uncoated RuAl(110) substrate, ordered monolayer of the carboxylic acid C13H26O2 (R-COOH → RCOO* + ½ H2, R = dodecyl), 3.19 molecules per nm², 2 per cell by rev-vdW-DF2 (remark: this kind of calculation missed its lab check; r2SCAN+rVV10's magnetism here may be an artefact; such tilts were far too large) -> mean tilt of the tails from the surface normal 56.5 degrees